Computed values

An inhibitor layer of aniline (bound by aniline → C6H6N* + H*, opening a bond of the surface) on dried amorphous SiO2, with strained, exposed Si and 1.4 free OH per nm² (1.45 nm² cell) was studied in rev-vdW-DF2//r2SCAN+rVV10 (remark: r2SCAN+rVV10 missed its lab check on layers' densities and losses; one more molecule would fit; one patch of a glass that a learned potential made; sensitive to the site; the slab has a lower form), where its number of molecules per unit area at saturation (until sites run out or further molecules gain over 1.2 eV less than the first) equals 1.4 molecules per nm².
Within r2SCAN+rVV10, clean InP(110) with adsorbed SiH2Cl2 (coverage 0.68 per nm², reacted: split into SiH2Cl (on P) and Cl (on In), 1 Si-Cl bond opened) (remark: this method missed its lab check; other products may be lower) is found to have a ΔE_ads, reactive, from the gas phase (exothermic < 0) of -1.34 eV.
Within HSE06, polar o-Hf0.5Zr0.5O2 with 3.12% of the cations replaced by Ba and 1.56% of the O sites left vacant as compensation (no applied stress, random alloy modelled by one Zr16Hf15BaO63 SQS, single-domain, axis convention: 1 the longest axis, 3 parallel to P on the fluorite-referenced branch) (remark: not checked against measurements) is found to have a d33 of -1.5 pm/V, a d31 of -4.3 pm/V, a d32 of -2.7 pm/V, a d15 of -4.4 pm/V, a d24 of 5.6 pm/V and a substrate-clamped piezoelectric response d33,f along c of -3.50 pm/V.
A free-standing 0.43 nm diameter [100] nanowire of Ir in Fm-3m (4 atoms per repeat) was studied in r2SCAN (remark: magnetic here, unlike the bulk, perhaps spuriously; another spin state competes; a lower magnetic state may have been missed), where its density of states at the Fermi level equals 0.795 states/(eV atom).
Within CCSD(T)//ωB97X-D3(BJ), the gas-phase DEA reaction GaClBr2 + e⁻ → GaBr2⁻ + Cl (remark: not checked against measurements) is found to have a thermochemical onset at 0 K of 0.92 eV.
The reaction HfCp(NMe2)3 → Hf(C5H5)(NMe2)2* + NMe2* (HfCp(NMe2)3 = (cyclopentadienyl)tris(dimethylamido)hafnium) on clean (110) facet of W (A = 1.13 nm² per cell) was studied in r2SCAN+rVV10 (remark: this method missed its lab check on barriers; crowded by its periodic images), where its energy of the transition state with respect to the separated reactants equals -2.97 eV.
Within r2SCAN+rVV10, RuCp2 adsorbed on amorphous HfO2 with 6.7 F per nm² (non-dissociative adsorption, θ = 0.84 nm⁻²) (remark: one small patch, and a learned potential made the glass; the surface is metastable, as it has a lower form) is found to have an adsorption-induced deformation energy of the surface of 0.26 eV, an adsorbate deformation energy of 0.16 eV, an adsorbate-slab interaction energy, excluding deformation energies of -1.52 eV and a nonlocal correlation contribution to the adsorption energy (dispersion) of -0.69 eV.
Within optB88-vdW//rev-vdW-DF2, the reaction Pt(CH3)(Cp)* → Pt(CH3)* + (Cp)* on Si-terminated PtSi(011) (axes b < a < c) (remark: this method puts whole depositions too far uphill; the surface itself rearranges) is found to have a ΔE of reaction with adsorbates at infinite separation of -0.23 eV.
Within PBE0-D3(BJ)/SMD//B3LYP-D4, rupture of the Si–O linkage of Si(OH)3-OSi(OH)3 (a molecular model of SiO2) on attack by HF together with CH3COOH in water (3 further explicit waters, etchant at 1 mol/L, its parts already together, a second alternative to the lowest path found, associative path) (remark: this method missed its lab check) is found to have a ΔG‡ at 25 °C (maximum rise in G from the reactants or any prior minimum) of 54.2 kJ mol⁻¹.
Within PBE0-D3(BJ)//ωB97X-D3(BJ), gaseous TiF2⁻ (doublet, anion of: titanium difluoride) is found to have a quartet–doublet electronic energy gap (EQ − ED) of 0.05 eV.
the reaction cyclo[CCHCHCHCHCH]* → CHCHCHCHCHC* on Si-terminated tetragonal MoSi2(112) was studied in RPBE//rev-vdW-DF2 (remark: not checked against measurements), where its ΔE of reaction with adsorbates at infinite separation equals 1.23 eV.
the gas-phase dissociative ionization e⁻ + ZrCl(NH2)3 → Zr(NH2)3⁺ + Cl + 2 e⁻ was studied in ωB97M-V//ωB97X-D3(BJ) (remark: not checked against measurements), where its thermochemical onset at 0 K equals 10.98 eV.
Within r2SCAN-D4//ωB97X-D3(BJ), the reaction ZrHCl(g) → ZrH(g) + Cl(g) (remark: not checked against measurements; a ground state's spin is unsure) is found to have a BDE at 0 K of 5.16 eV.
the gas-phase reaction Y(iPr-fmd)3 + H2O → Y(OH)(iPr-fmd)2 + HiPr-fmd (iPr-fmd: N,N'-diisopropylformamidinato) was studied in transition-state theory on ωB97M-V (remark: not checked against measurements; the saddle lies below the separated products; the reactants first form a complex; the barrier from the reactants' complex may be much higher), where its log10 of the pseudo-first-order rate constant in s⁻¹ at 100 Pa of co-reactant and 200 °C equals 6.4, its log10 of the pseudo-first-order rate constant in s⁻¹ at 100 Pa of co-reactant and 300 °C equals 6.2 and its log10 of the pseudo-first-order rate constant in s⁻¹ at 100 Pa of co-reactant and 400 °C equals 5.7.
Within optB88-vdW//rev-vdW-DF2, the reaction CH3C(CH)CH2* → CH3C(CH)CH* + H* on Al/Sc-terminated Al3Sc(111) (remark: the same calculation in rev-vdW-DF2 missed its lab check) is found to have a transition-state energy relative to the adsorbed reactant of 0.48 eV.
A surface O atom (bonded to H and 2 Al; donating an H bond to I; 2.4 Å below the adsorbate-free surface's top heavy atom) beside reacted HI (split into I (with no bond to the surface) and H (on O)) on amorphous Al2O3 with 7.2 OH per nm² (coverage 0.90 per nm²) was studied in PBEsol ΔSCF on r2SCAN+rVV10 geometries (remark: its lab check passed, but had no case like this; one small patch, and a learned potential made the glass; the surface is metastable, as it has a lower form; other products may be lower), where its O 1s binding energy (referenced to the vacuum level of the adsorbate-free surface, calibrated to one measured line) equals 537.89 eV and its O 1s chemical shift referenced to the substrate's own O 1s line equals 1.85 eV.